DFT results

crystal	system	method	remark	result
4H-SiC (space group P6₃mc) in which S replaces 2.78% of the C atoms (1.3×10²¹ cm⁻³)	neutral periodic dopants at a hexagonal site (4 Si neighbours), undoped r2SCAN lattice, m site symmetry, no spin-orbit	HSE06 on r²SCAN geometries	not checked against measurements; another form is close in energy, and other methods may prefer it	shift of the valence band edge on doping (aligned at the host's cores) -0.064 eV; spectral weight kept by the valence band edge 98 %; share of the valence band edge on S 3.0 %
reaction Ru(acac)2(CO)2(g) + Al(CH3CH(CH2)CH3)3(g) → RuAl(s) + 9/2 CH3C(CH2)CH3(g) + 6 CO(g) + 5/2 H2(g)	acac: acetylacetonate	RPBE//rev-vdW-DF2	this method missed its lab check, putting depositions too far uphill	electronic reaction energy 5.47 eV; reaction free energy with each gas at 1 bar (200 °C) -3.63 eV; reaction free energy with each gas at 1 bar (300 °C) -5.28 eV; reaction free energy with each gas at 1 bar (400 °C) -6.93 eV